r2SCAN+rVV10 predicts that amorphous W40Pb22Te38 oxide (remark: a learned potential made the glass) has a harmonic heat capacity (100 K) of 0.157 J/(g K), a harmonic heat capacity (150 K) of 0.210 J/(g K), a harmonic heat capacity (200 K) of 0.248 J/(g K), a harmonic heat capacity (250 K) of 0.278 J/(g K), a harmonic heat capacity (300 K) of 0.300 J/(g K) and a harmonic heat capacity (400 K) of 0.330 J/(g K).
r2SCAN+rVV10 gives non-crystalline 57B₂O₃–35Li₂O–8Al₂O₃ (mol%) (remark: a learned potential made the glass) a harmonic heat capacity (100 K) of 0.372 J/(g K), a harmonic heat capacity (150 K) of 0.582 J/(g K), a harmonic heat capacity (200 K) of 0.765 J/(g K), a harmonic heat capacity (250 K) of 0.920 J/(g K), a harmonic heat capacity (300 K) of 1.05 J/(g K) and a harmonic heat capacity (400 K) of 1.25 J/(g K).
r2SCAN predicts that non-crystalline Mo₄₇N₃₃Ti₂₀ (remark: a learned potential made the glass) has a harmonic heat capacity (100 K) of 0.166 J/(g K), a harmonic heat capacity (150 K) of 0.239 J/(g K), a harmonic heat capacity (200 K) of 0.288 J/(g K), a harmonic heat capacity (250 K) of 0.321 J/(g K), a harmonic heat capacity (300 K) of 0.345 J/(g K) and a harmonic heat capacity (400 K) of 0.373 J/(g K).
r2SCAN+rVV10 predicts that amorphous Si69N16H15 at 2.211 g/cm³ (remark: a learned potential made the glass) has a harmonic heat capacity (500 K) of 0.947 J/(g K) and a harmonic heat capacity (600 K) of 0.990 J/(g K).